First-principles data

When monoclinic NaCdSbS3 [#15] is calculated with HSE, the calculated band-gap energy is 2.18 eV.
When M'-LuTaO4 [P2/c] is calculated with r²SCAN, the enthalpy of formation is -3.52 eV atom⁻¹.
We ran r²SCAN on the (131) surface plane of orthorhombic Er4AlS2 [#63] and found that its surface energy σ is 1.11 J m-2.
We ran r2SCAN+rVV10 on rock-salt SnSb [Fm-3m] and found that its rigidity modulus is 33 GPa and its elastic modulus is 83 GPa.
We ran r²SCAN on hexagonal Ti35V [#187] and found that its maximum local magnetic moment is 1.75 μB, its saturation magnetic polarisation Js is 0.00 T, its magnitude of the spin polarization at the Fermi level is 0.00 % and its energy change from FM to the most stable non-FM ordering is -11 meV per magnetic atom.
We ran r2SCAN+rVV10 on orthorhombic Ca3Cu6Sn5 [#71] and found that its ρ_calc is 6.65 g/cm^3, its energy relative to competing phases is 13 meV/atom, its E_coh per atom is 3.83 eV atom⁻¹ and its density of states at the Fermi level is 0.35 per eV per atom.
We ran r²SCAN on the (311) surface plane of orthorhombic HfTaSi [#69] and found that its surface energy σ is 2.48 J m-2.
We ran r²SCAN on a neutral Se vacancy in Ba2SiSe4 [P21/m] (Se-rich) and found that its defect formation energy is 2.59 eV.
When YZr2Sn [Cmcm] is calculated with r²SCAN, the rigidity modulus is 47 GPa and the elastic modulus is 118 GPa.
When the (10-11) surface plane of 6H-BaFeO3 is calculated with r²SCAN (remark: on (10−11), next to Fe and O), the H2 dissociation barrier relative to the adsorbed molecule at the r2SCAN level is 0.88 eV, the H2 dissociation barrier starting from the gas-phase molecule at the r2SCAN level is 0.804 eV and the r2SCAN transition-state energy for H2 dissociation is 0.80 eV.
When inverse spinel zinc orthostannate [#74] is calculated with HSE, the calculated band-gap energy is 2.86 eV.
We ran r²SCAN on monoclinic LaCu11Al [#12] and found that its enthalpy of formation is -0.11 eV atom⁻¹.